Calculated properties

Calculations on S adatom on bcc Mo(100), one per surface cell (surface cell area 159 Å²) with r2SCAN (remark: the bare face reconstructs in this cell) yield a mean Mo-S nearest-neighbour distance for bonds between added atoms and the substrate of 2.55 angstrom. With r²SCAN+rVV10, we obtain for the reaction OH(surface) + HCl(g) → Cl(surface) + H2O(g) on hydroxylated bixbyite Y2O3(111) surface bearing 3.1 bridging OH/nm², after 1.0 OH/nm² were substituted by Cl (1.94 nm^2 surface supercell) (remark: not checked against measurements) a mean energy change of the reaction on going from zero to this coverage of -1.08 eV and an incremental reaction energy, averaged from 0.5 per nm² up to this coverage of -1.06 eV. Calculations on the reaction Si-O + H2 → Si-H + H-O of one molecule with one Si-O bond in a-SiOCN containing 11 at.% H (Si40O40N18C10H14 cell) (at one 1.66 Å bond picked for a low product, with the attacked Si bonded to 2 O, 1 N and 1 C, and the leaving O to 2 Si at an angle of 172° to the bond) with r²SCAN+rVV10 (remark: the glass is a bond-switching model) yield a ZPE(pre-reaction complex) − ZPE(free molecule) − ZPE(empty glass) of 0.11 eV, a zero-point energy (ZPE) contribution to the transition state energy, referenced to the isolated molecule and the empty glass of 0.12 eV and a ZPE correction to the reaction energy (from the gas-phase molecule and pristine glass) of 0.26 eV. Calculations on trichloro(cyclopentadienyl)hafnium adsorbed on bare Cu(111) (0.88 nm² cell, gas at 10 Pa) with transition-state theory on optB88-vdW//r²SCAN+rVV10 (remark: not checked against measurements) yield a base-10 logarithm of the equilibrium fractional coverage of the intact adsorbate at 250 °C, without reactions of -7.6.